rev-vdW-DF2 predicts that Ir(CH2CHCH2)2 on the Al/Ir-terminated (110) surface of IrAl (remark: a bond is so stretched that an adsorbate may be little more than its pieces; some starts fell apart, so it may be short-lived) has a max. Ir-C bond length (adsorbate) of 2.19 angstrom.